Calculated properties

Q: What does binary-encounter-Bethe (BEB) theory on G0W0 levels//ωB97X-D3(BJ) give for gaseous Mo(NtBu)2(NH2)2 (name: diamidobis(tert-butylimido)molybdenum) (remark: not checked against measurements)?
A: The total electron-impact ionization cross section Q_ion(70 eV) is 40.1 Å², the total electron-impact ionization cross section Q_ion(100 eV) is 38.9 Å², the total electron-impact ionization cross section Q_ion(200 eV) is 30.8 Å², the total electron-impact ionization cross section Q_ion(500 eV) is 18.0 Å² and the total electron-impact ionization cross section Q_ion(1000 eV) is 10.9 Å².

Q: What does r2SCAN with semicore states give for an O atom (bonded to 1 Ga and 3 Zn at 1.87 to 2.18 Å) (the lower in coupling of 2 such) in amorphous gallium-zinc oxide (1:2 Ga:Zn) (quenched sample no. 4, free of defects) (remark: such values missed their lab check; a learned potential made the glass)?
A: The ¹⁷O quadrupolar coupling constant C_Q is -2.48 MHz.

Q: What does RPBE give for vacancy-assisted diffusion of substitutional Au on Ta sites in θ-TaN (path: the lowest for long-range travel within one plane) (remark: a rival form or path lies close; not checked against measurements)?
A: The lowest principal value of the elastic dipole difference, saddle point minus orientation-averaged ground state (positive = expansive) is -4.3 eV, the middle eigenvalue of ΔP = P_saddle − ⟨P_ground state⟩, with ⟨ ⟩ the average over orientations (positive for lattice expansion) is -2.8 eV and the highest principal value of the activation elastic dipole tensor (saddle point minus orientation-averaged ground state, positive for expansion) is 12.9 eV.

Q: What does RPBE on r2SCAN geometries give for the recoil ejection of H from the surface of clean W(110) + 1.2 H/nm² (primary knock-on atom H in the topmost position, 3 H–W bonds to the slab, directed along the normal toward vacuum, 0.85 nm² cell, 0 K) (remark: the same calculation in r2SCAN missed its lab check on differences between elements' cohesive energies)?
A: The energy cost of removing a neutral hydrogen atom with all atomic positions fixed is 2.88 eV.

Q: What does r²SCAN give for rock salt GaN with As on 2.08% of the anion sites (supercell of Ga₄₈N₄₇As, σij = 0 for all components) (remark: not checked against measurements)?
A: The a is 4.248 Å.

Task: estimate the r2SCAN on HSE06 geometries result for a C–Ga defect pair (CO–GaAl) in alpha-Al₂O₃ (spin-1 center in the 0 charge state, symmetry close to C1) (remark: such values missed their lab check; not corrected for spin contamination).
Answer: DSS 21835 MHz and spin-spin ZFS parameter abs(ESS) 184 MHz

Task: estimate the RPBE result for a Cl monomer on bare TiC(100) (remark: not checked against measurements).
Answer: adatom binding energy relative to the free atom (negative = bound) -2.314 eV

Task: estimate the harmonic transition-state theory on r2SCAN+rVV10//rev-vdW-DF2 result for the step HCOOH* + F* → HCOO* + HF* on Mo(321) with a preadsorbed F coverage of 10.8 nm⁻² (cell cross-section 1.11 nm^2) (remark: the same calculation in rev-vdW-DF2 missed its lab check on clean surfaces' barriers).
Answer: log10 k_fwd (s⁻¹ per site, unit coverages) at 200 °C 5.7, log10 k_fwd (s⁻¹ per site, unit coverages) at 300 °C 6.8, log10 k_fwd (s⁻¹ per site, unit coverages) at 400 °C 7.5 and 300 °C reverse rate constant per site at unit coverages, log10(k/s⁻¹) 7.4

Q: What does HISS give for a W–H defect pair (W_Hf–Hᵢ) in monoclinic HfO₂ in P2₁/c, no. 14 (total magnetic moment 0 μB for q = +3 and 1 μB for q = +2) (remark: the pair isn't bound at some charges)?
A: The mass-weighted atomic displacement between the relaxed +3 and +2 charge states is 1.57 amu^½ Å and the maximum atomic displacement between charge states +3 and +2 is 0.12 Å.

Q: What does RPBE//r2SCAN+rVV10 give for the reaction O(surface) + H2S(g) → S(surface) + H2O(g) on bixbyite Y₂O₃(111), initially bare, in which S has replaced 9.3 O nm⁻² (1.94 nm^2 surface supercell) (remark: not checked against measurements; a rebuilt layer, which a real surface needn't reach)?
A: The mean differential reaction energy over the range from zero to this coverage is 0.27 eV and the mean reaction energy between 6.2 nm⁻² and this coverage is 0.49 eV.

Q: What does r²SCAN give for one H₂O impurity, intact or dissociated to a hydroxyl pair, in a-In-Ga-O (In:Ga = 1:5) (charge 0, as two hydroxyls, with O bonded to Ga at 1.97 Å, Ga at 2.12 Å, and O bonded to Ga at 1.93 Å, In at 2.17 Å) (remark: a learned potential made the glass)?
A: The highest harmonic wavenumber of the defect with the host atoms frozen is 3634 cm-1 and the average Bader charge of those O atoms is -1.30 e.

Task: estimate the HISS result for a Si dangling bond (backed by three Si, a centre of the Pb family) with P in place of the Si near the interface of SiO₂ on Si₀.₇₅Ge₀.₂₅(110) pseudomorphic to Si (in the Si₀.₇₅Ge₀.₂₅, 0.8 Å away from interface 2) (remark: one site in one model; not checked against measurements).
Answer: passivation reaction energy (negative if exothermic) exchanging atoms with black P and Si (Fermi level at mid-gap of Si0.75Ge0.25) -1.53 eV

Q: What does LDA give for antipolar orthorhombic (Pbca) Hf0.5Zr0.5O2 with Sc on 9.38% of the cation sites and P on 9.38% of the cation sites (stress-free, one quasi-random Hf13Zr13Sc3P3O64 cell) (remark: not checked against measurements)?
A: The ΔE relative to the polar Pca2_1 phase is 47.4 meV per formula unit.

Q: What does PBEsol give for rocksalt-structured ZnO with substitutional Ga (4.17% of cation sites) and charge-compensating cation vacancies (2.08% of cation sites) (unstressed, disorder represented by a single Zn₄₅Ga₂O₄₈ quasirandom cell)?
A: The a is 4.260 Å.

Task: estimate the r2SCAN+rVV10 result for an MFM capacitor at V = 0 (film: Pca21 Hf₀.₅Zr₀.₅O₂ (001), both electrodes: ZrB₂ (0001) with Zr termination) (8 cation planes thick, ordered alloy, AlB2-type ZrB2 strained to fit the film, abrupt single-domain model, polarization counted from cubic fluorite, polarized from bottom to top, with one O moved from the film's outermost layer into the electrode at the top interface, one per 79 Å², neutral cell) (remark: not checked against measurements; the moved atom left the layer that it was put in; the film became distorted at an interface).
Answer: distance from the vacancy to the nearest Zr atom after relaxation 2.00 Å, distance from the vacancy to the nearest O atom after relaxation 2.46 Å, distance from the vacancy to the nearest Hf atom after relaxation 1.90 Å, optimised nearest-neighbour separation of the displaced oxygen from zirconium 2.02 Å and distance from the moved O to the nearest O (after relaxation) 2.60 Å

Q: What does RPBE//rev-vdW-DF2 give for the reaction Sc(MeCp)3* → Sc(MeCp)2* + (MeCp)* on Al/Sc-terminated Al3Sc(111) precovered with 2.0 (MeCp) per nm² (2.03 nm² cell) (remark: the surface itself rearranges; the barrier may be too high, as the path starts above the reactants' lowest state; the layer rearranges into a higher form than its reference, and a lower one may exist; no saddle, and the path may rise further; the reactant is unbound in this method, so this means little)?
A: The activation energy along the proposed path, from the adsorbed reactant is 1.21 eV.

Task: estimate the RPBE//r2SCAN+rVV10 result for the ligand transfer F* + Hhfac → hfac* + HF, which hands hfac to the added Ga atom (originally bonded to 6 F) on GaF₃(011̄2) slab with one more GaF₃ unit (2.01 nm^2 surface supercell) (remark: not checked against measurements; a surface atom is also pulled from its site).
Answer: overall reaction energy, separated reactants to separated products 0.24 eV, reaction energy before product desorption, relative to the separated reactants -0.07 eV and E_des(product) 0.31 eV

Task: estimate the r²SCAN result for Li migration by the vacancy mechanism in Ru2Al3 in I4/mmm (on Al's site, paired with a vacancy of Al, rich limits set by the pure elements or spontaneous vacancies, ignoring other compounds) (remark: this method missed its lab check; an upper bound; diffusion in real samples may be far faster).
Answer: Q with thermal equilibrium vacancies (Ru-rich limit) 2.98 eV and Q with thermal equilibrium vacancies (Al-rich limit) 4.26 eV

Task: estimate the HSE06 on r2SCAN geometries result for an O atom (bonded to 1 In and 2 Ga; 2.98 Å from the defect) at an O vacancy (charge +2; the missing O was bonded to 2 In, 1 Ga and 1 Zn; nearest metals Ga at 2.1 Å, In at 2.3 Å, Zn at 2.6 Å, In at 3.1 Å and Zn at 3.3 Å) in amorphous In-Ga-Zn oxide (In:Ga:Zn = 1:2:1) (remark: such values missed their lab check; a learned potential made the glass).
Answer: ¹⁷O quadrupolar coupling constant C_Q 5.91 MHz

Task: estimate the PW6B95-D3(BJ)//ωB97X-D3(BJ) result for the gas-phase protolysis In(CH3)(NH2)2 + NH3 → In(NH2)3 + CH4.
Answer: 298 K reaction enthalpy -22.4 kJ/mol

Q: What does r2SCAN+rVV10 give for rock salt ZnO with Se on 8.33% of the anion sites (supercell of Zn₄₈O₄₄Se₄, σij = 0 for all components) (remark: not checked against measurements)?
A: The a is 4.404 Å.

Task: estimate the r2SCAN+rVV10 result for a single Pd adatom at an A step (with a square microfacet) of Hf(0001) (remark: the slab's magnetism may be an artefact).
Answer: ΔE(terrace → step foot) -0.584 eV

Q: What does harmonic transition-state theory on rev-vdW-DF2 give for AlI₃* dissociation into AlI₂* and I* on Al-terminated Al₃Ta(110) with 17.9 preadsorbed Ta atoms per nm² (cell cross-section 1.4 nm^2) (remark: this method missed its lab check on clean surfaces' barriers; an adsorbed state may be short-lived; it may split as it lands; may be too fast, as any rise to the separated fragments isn't counted; further bonds break past the saddle)?
A: The log10(kf/s⁻¹) at 200 °C is 12.0, the log10(kf/s⁻¹) at 300 °C is 12.1 and the log10(kf/s⁻¹) at 400 °C is 12.1.

Q: What does LAK with a full core hole on r2SCAN geometries give for an O atom (neighbours Ga at 1.90 Å (which has 5 O), Zn at 1.97 Å (4 O), In at 2.19 Å (6 O), In at 2.23 Å (6 O)) in amorphous oxide with a metal composition of In:Ga:Zn = 3:2:1 (undefected host, quenched structure no. 8, broadening width 1 eV, energies corrected to reproduce the experimental peak in ZnO) (remark: such values missed their lab check; a learned potential made the glass)?
A: The O K-edge absorption threshold (taken at a cross-section of 0.25 Mb) is 532.53 eV, the intensity-weighted mean energy of the O K-edge absorption (528–548 eV) is 538.58 eV, the energy of the 1st of 3 peaks in the oxygen K-edge X-ray absorption spectrum is 534.8 eV, the absorption peak position E_peak at the O K edge (peak 2 of 3) is 537.1 eV and the O K-edge XANES peak position (peak 3 of 3) is 539.9 eV.